Computed values

With HSE06 + transition-state theory with r2SCAN prefactors, we obtain for interstitial H in a-InGaZnO4 at a reduced density of 5.24 g/cm³ (structure 8, 168 atoms per cell) (remark: a learned potential made the glass; the activation energy is too high, to judge by measurements) a log10 of the defect diffusion coefficient in cm²/s for charge state +1 at 100 °C of -22.4, a log10 of the defect diffusion coefficient in cm²/s for charge state +1 at 200 °C of -18.1, a log10 of the defect diffusion coefficient in cm²/s for charge state +1 at 300 °C of -15.3 and a log10 of the defect diffusion coefficient in cm²/s for charge state +1 at 400 °C of -13.3.